Zr<sub>2</sub>VN<sub>2</sub>(110) in C2/m, 8.2 Å thin film by r2SCAN meta-GGA -> electron work function 2.89 eV
La<sub>6</sub>GeAs<sub>3</sub>S<sub>2</sub> in P-1, neutral point defect Ge<sub>i</sub>, periodic cell with 36 atoms by r2SCAN meta-GGA -> electronic DOS in a window of about ±0.4 eV centered on the Fermi energy 0.305 states/eV per atom
MgScNi, (001) slab, approximately 8 Å thick, indexed in the ordered unit cell, with Cd on the outermost Mg sites by HSE06 hybrid DFT -> electronic DOS in a window of about ±0.2 eV centered on the Fermi energy 0.649 states/eV per atom
TaW<sub>5</sub> in C2/m by PET-MAD-S 1.6 (machine-learned potential) -> formation energy -0.05 eV atom⁻¹
dipotassium cyanamide(100) in C2/m, 8.1 Å thin film by r²SCAN+D3(BJ) -> ionisation energy 3.31 eV
delafossite YCuO2 in R-3m, Ti substituting for Y, 1 in 7 by HSE06 hybrid DFT (remark: doubtful: it includes the strain energy of another functional's geometry) -> substitution energy 2.04 eV
Cs2RbAlCl6 in Fm-3m, neutral Rb interstitial, 30-atom cell by HSE06 hybrid DFT -> computed width of the largest electronic gap close to E<sub>F</sub> 4.287 eV, computed energy separation between the highest filled and lowest empty states 0.956 eV, total magnetic moment per cell 1 μB, largest atomic spin magnetic moment 0.446 μB
NaCd<sub>2</sub>InS<sub>4</sub> in Cm by DFT (PBEsol) -> formation energy -0.70 eV atom⁻¹
Nb<sub>2</sub>VMo in F-43m by vdW-DF3-opt1 -> electronic DOS in a window of about ±0.2 eV centered on the Fermi energy 1.202 states/eV per atom, mean Fermi velocity ⟨v<sub>F</sub>⟩ 4.897 10⁵ m/s
RuAgF<sub>6</sub> in P-31c, point defect O<sub>F</sub>, 8.33% O doping by r2SCAN meta-GGA -> total magnetic moment per cell 5 μB, largest atomic spin magnetic moment 1.779 μB
YSc<sub>2</sub>Pd<sub>3</sub>(101) in P4/mmm, 9.4 Å thin film by r²SCAN+SOC (remark: doubtful: it includes the strain energy of another functional's geometry) -> surface energy σ 1.52 J/m^2
Ba<sub>7</sub>Bi<sub>3</sub>O<sub>2</sub> in I4/mmm by r2SCAN meta-GGA -> electronic DOS in a window of about ±0.4 eV centered on the Fermi energy 0.464 states/eV per atom
Ti<sub>3</sub>Fe<sub>5</sub>RuGe<sub>3</sub> in Imm2 by PET-OMat-S+D3(BJ) (machine-learned potential) -> G<sub>H</sub> 134.1 GPa, E<sub>Hill</sub> 335.2 GPa, frequency of the highest optical mode at Γ in the computed cell 330.6 cm-1, Hill-averaged Poisson ratio 0.250, v<sub>L</sub> (polycrystal) 6.870 km s⁻¹, shear sound speed (polycrystalline) 3.967 km s⁻¹
Ti<sub>2</sub>NAs(11-20) in R3m, 6.3 Å thin film by r2SCAN meta-GGA -> surface energy σ 1.84 J/m^2
KAuCdS2 in P2/c, P substituting for S, 1 in 12 by HISS -> computed energy separation between the highest filled and lowest empty states 1.672 eV, total magnetic moment per cell 1 μB, largest atomic spin magnetic moment 0.364 μB
Sr<sub>2</sub>SbBr(101) in I4<sub>1</sub>/amd, 11.6 Å thin film by r2SCAN meta-GGA -> ionisation energy 3.06 eV